Calculated properties

We ran DFT-r2SCAN on HfZr2ZnO (Cmc21) and found that its mean nearest-neighbour (NN) distance of hafnium for a coordination number of 2 is 2.245 Å.